Simulation summary

[r2SCAN meta-GGA] PrCs₃N₂ (No. 113): E_f = -0.5 eV/atom
[r²SCAN+rVV10] AlScSiO₅ (No. 2): E_f = -3.4 eV/atom
[r2SCAN meta-GGA] Mn₃Ni₂O₈ (No. 12): E_f = -1.8 eV/atom
[r2SCAN meta-GGA] Co₂Fe₃Si₂ (No. 115): E_f = -0.2 eV/atom